Crystal; System; Theory; Remark; Thermodynamic charge-state transition energy (+1/0) measured from the valence band top of 4H-SiC [eV]
C dangling bond (backed by three Si, a C adatom over a second-layer C) near the interface of SiO2 on the polar faces of 4H-SiC (model 2); in a-SiO₂ 0.4 Å from interface 1, the Si-face 4H-SiC(0001)/a-SiO₂ interface; TASK; "one site in one model; the same calculation in HSE06 missed its lab check"; 2.17